At the rVV10 level, alpha-SnO shows an E$_{form}$ of -1.44 eV/atom. Experimentally, it has a formation enthalpy of -1.482 eV/atom (298 K).
At the PBE0@PBE level, Cd2HgZnS4 (space group P3m1) (P3m1 order with 40% unlike pairs) shows a theoretical E$_{g}$ of 2.25 eV.